[r²SCAN] BiTlMgCl6 (P312), +2.4% biaxial strain in the (11-20) plane, other dimensions held: avg. NN distance rNN = 2.643 angstrom, shortest Bi nearest-neighbour distance = 2.731 angstrom, maximum first-shell Bi–neighbour separation r_max = 2.748 angstrom
[HSE06+D3(BJ)] yttrium(III) bromide (R-3): calculated VBM–CBM gap = 4.86 eV
[GGA-PBEsol] Cd3HgSeTe3 (P3m1): Hill-averaged shear modulus GH = 13.43 GPa, E_VRH = 36.50 GPa, C11 = 61.91 GPa, C12 = 36.77 GPa, C13 = 29.57 GPa, C33 = 71.86 GPa
[OFR2] Ag2Au3Sr (P6/mmm): volume = 20.8 Å³ per atom